Crystal	Symmetry	Case	Theory	Remark	log₁₀ K_pair at 100 °C (dilute-limit equilibrium ratio of pair concentration to the product of isolated-solute concentrations, all per host atom)	log₁₀ K_pair at 400 °C (dilute-limit equilibrium ratio of pair concentration to the product of isolated-solute concentrations, all per host atom)
Mo	#229	interstitial O paired with Mn substituting for Mo, supercell with 108 lattice sites	PBEsol on rescaled r²SCAN geometries	not checked against measurements; the functionals find different magnetic states; only an order of magnitude, with no vibrational entropy	13.1	7.4